Computed values

| formula | system | method | remark | result |
|---|---|---|---|---|
| the gas-phase reaction SiH3(OH) → SiH2 + H2O | - | transition-state theory on r2SCAN-D4//PBE0-D3(BJ) | not checked against measurements; the saddle lies below the separated products | log10 of the high-pressure rate constant in s⁻¹ (200 °C) -21.4; log10 of the high-pressure rate constant in s⁻¹ (300 °C) -15.3; log10 of the high-pressure rate constant in s⁻¹ (400 °C) -11.0 |
| one Y atom on free-standing graphene with a 555-777 divacancy | - | rev-vdW-DF2 on r2SCAN+rVV10 geometries | not checked against measurements; an electronic state is unsure | barrier to pass through the sheet from where it lands 6.12 eV |
| an isolated pair of neutral Ni and Re atoms | lowest electronic state found, positive if the Re end is positive | scalar-relativistic r2SCAN | - | dipole moment (0.8 Å apart) 1.84 D; dipole moment (0.9 Å apart) 1.76 D; dipole moment (1 Å apart) 1.64 D; dipole moment (1.1 Å apart) 1.57 D; dipole moment (1.2 Å apart) 1.49 D; dipole moment (1.3 Å apart) 1.32 D |
| wurtzite AlN with 8.33% Ca and 8.33% Hf on the cation sublattice | (0001) epitaxial film, +2% biaxial strain, alloy modeled by one Al40Ca4Hf4N48 SQS | r2SCAN+rVV10 | not checked against measurements | static permittivity perpendicular to c (at fixed strain) 9.07; static permittivity along c (at fixed strain) 11.61 |
| a regular Si-O bond near the interface of SiO2 on the polar faces of 4H-SiC | 0.1 Å into the amorphous SiO2 from interface 1, the Si face, (0001), of 4H-SiC against SiO2, total charge 0, reaction: Si-O + H2O → Si-OH + H-O | HISS + transition-state theory with a kT/h prefactor | one path at one site in one model; the bonds that change differ from those named; not checked against measurements | log10 of the zero-point-corrected forward rate per second (at 125 °C) -56.8; log10 of the zero-point-corrected forward rate per second (at 400 °C) -28.1; log10 of the zero-point-corrected reverse rate per second (at 125 °C) 9.6; log10 of the zero-point-corrected reverse rate per second (at 400 °C) 11.2 |
| otherwise hydrogen-covered germanium (110) surface | reaction SiH3* + H* → SiH2* + H2(g) (elimination from an adsorbed fragment; the group's H leaves with the other site's H) at two bonded surface atoms (Ge-SiH3 and Ge-H), 1.36 nm² surface cell | r2SCAN+rVV10 | not checked against measurements; other bonds change too | reverse barrier (from the adsorbed products) 0.63 eV |
| atomic Cl adlayer on Si/Ti-terminated Ti5Si3(0001) | surface cell area 1.44 nm² | rev-vdW-DF2 | not checked against measurements; the surface itself rearranges; the program warned about an electronic state | mean formation energy per adsorbate (9.7 per nm², against Cl2(g)) -2.12 eV |
| the reaction cyclo[CH(SiI3)CHCHCHCH]* → (Cp)* + SiI3* on Si-terminated NiSi2(111) | - | rev-vdW-DF2 | not checked against measurements | reaction energy (each species adsorbed separately) -0.33 eV |
| the gas-phase reaction TeClI → TeCl + I | - | a collision-limit estimate on r2SCAN-D4//PBE0-D3(BJ) | not checked against measurements; spin-orbit coupling is treated only roughly | log10 of an upper bound on the high-pressure rate constant in s⁻¹ (200 °C) -2.1; log10 of an upper bound on the high-pressure rate constant in s⁻¹ (300 °C) 0.9; log10 of an upper bound on the high-pressure rate constant in s⁻¹ (400 °C) 3.0 |
| pristine (0001) facet of β-phase Si3N4 | Cl atom (bonded to Si of the surface) of reacted SiH2Cl2 (split into ClH2Si (on N and Si) and Cl (on Si)), θ = 0.67 nm⁻² | r2SCAN+rVV10 | the surface is metastable, as it has a lower form; other products may be lower | bond length Cl-Si (to the surface) 2.03 Å; height above the adsorbate-free surface's top heavy atom 1.6 Å |
| one Ir atom on free-standing graphene with a divacancy whose 4 rim atoms are replaced by O | - | RPBE on r2SCAN+rVV10 geometries | not checked against measurements; a lower state that displaces an atom of the sheet isn't counted | barrier to pass through the sheet from its deepest site 1.39 eV |
| palladium–barium neutral-atom pair in isolation | lowest-lying state found, classical elastic scattering, repulsive part of the interaction, vs. relative kinetic energy | scalar-relativistic Hartree-Fock | not checked against measurements | momentum-transfer cross section (at 100 eV) 5.30 Å²; momentum-transfer cross section (at 300 eV) 3.54 Å²; momentum-transfer cross section (at 1000 eV) 2.05 Å²; momentum-transfer cross section (at 3000 eV) 1.10 Å² |